Calculated properties

According to r2SCAN+rVV10//rev-vdW-DF2, the surface reaction Rh(acac)3(ads) → Rh(acac)2(ads) + acac(ads) on Rh(111) at an initial H coverage of 5.1 nm⁻² (1.57 nm² cell, acac: acetylacetonate) (remark: the same calculation in rev-vdW-DF2 missed its lab check on clean surfaces' barriers; the energy of spin polarization is rev-vdW-DF2's; any barrier to entering the layer is left out; DFT didn't follow the whole path; the slab's lower magnetic state isn't used) has an ETS − E(gas-phase reactant) of -2.02 eV.

At the RPBE//rev-vdW-DF2 level, the bond scission of adsorbed SiF4 that gives SiF3* and F* on iridium (111) shows an ETS − E(gas-phase reactant) of 1.50 eV.

According to RPBE//rev-vdW-DF2, the reaction SiH3Br* → SiH3* + Br* on Si-terminated hexagonal MoSi2(10-11) (remark: the saddle is mainly another motion than the bond's breaking; further bonds break past the saddle) has an ETS − E(gas-phase reactant) of 0.50 eV.

According to RPBE//rev-vdW-DF2, the reaction Ru(PhEt)(chd)* → Ru(PhEt)* + chd* on Ru(0001) precovered with 7.5 NH per nm² (1.59 nm² cell, PhEt: ethylbenzene, chd: 1,3-cyclohexadiene) (remark: DFT didn't follow the whole path) has an ETS − E(gas-phase reactant) of 3.54 eV.

At the rev-vdW-DF2 level, the reaction Si2H6* → SiH3SiH2* + H* on Mo(110) precovered with 8.0 O per nm² (1.12 nm² cell) (remark: this method missed its lab check on clean surfaces' barriers; the layer rearranges into a higher form than its reference, and a lower one may exist) shows an ETS − E(gas-phase reactant) of -2.29 eV.

At the optB88-vdW//rev-vdW-DF2 level, the reaction AlH3(N(CH3)3)* → AlH2(N(CH3)3)* + H* on Al/Sc-terminated Al3Sc(111) precovered with 6.9 Cl per nm² (supercell area of 1.16 nm²) (remark: the same calculation in rev-vdW-DF2 missed its lab check on clean surfaces' barriers) shows an ETS − E(gas-phase reactant) of -1.00 eV.

At the RPBE//rev-vdW-DF2 level, the bond scission of adsorbed SiH3Cl that gives SiH3* and Cl* on copper (111) shows an ETS − E(gas-phase reactant) of 0.89 eV.

According to r2SCAN+rVV10//rev-vdW-DF2, the reaction Al(dmap)Cl2* → AlCl2* + dmap* on Al/Ni-terminated NiAl(110) (dmap: 1-dimethylamino-2-propoxide) (remark: the same calculation in rev-vdW-DF2 missed its lab check; DFT didn't follow the whole path) has an ETS − E(gas-phase reactant) of -0.59 eV.

According to optB88-vdW//rev-vdW-DF2, the reaction AlH(CH3)2* → Al(CH3)2* + H* on Al-terminated θ-CuAl2(001) precovered with 6.8 CH3 per nm² (1.46 nm² cell) (remark: the same calculation in rev-vdW-DF2 missed its lab check on clean surfaces' barriers; the barrier may be too high, as the path starts above the reactants' lowest state; the surface itself rearranges; the layer rearranges into a higher form than its reference, and a lower one may exist) has an ETS − E(gas-phase reactant) of -0.19 eV and a ΔETS relative to the clean surface (gas-phase reference for both) of 0.95 eV.

At the RPBE//rev-vdW-DF2 level, the SiCl2F2(a) → SiCl2F(a) + F(a) step on the C49-TiSi2(021) slab terminated by Si (bulk cell with a < c < b) shows an ETS − E(gas-phase reactant) of 1.29 eV.

At the RPBE//rev-vdW-DF2 level, the decomposition SiH2Cl2* → SiHCl2* + H* over Si-terminated PtSi(011), indexed with b < a < c shows an ETS − E(gas-phase reactant) of 0.56 eV.

According to optB88-vdW//rev-vdW-DF2, SiH3I* → SiH2I* + H* on Si/Ti-terminated Ti5Si3(0001) (remark: the same calculation in rev-vdW-DF2 missed its lab check; the program warned about an electronic state; the barrier may be too low, as DFT didn't follow the whole path; it probably has a faster way to split) has an ETS − E(gas-phase reactant) of -2.38 eV.

According to r2SCAN+rVV10//rev-vdW-DF2, the reaction Al(CH3CH(CH2)CH3)2(EtCp)* → Al(CH3CH(CH2)CH3)2* + (EtCp)* on Al/Co-terminated CoAl(110) (remark: the same calculation in rev-vdW-DF2 missed its lab check; the slab's lower magnetic state isn't used) has an ETS − E(gas-phase reactant) of -2.85 eV.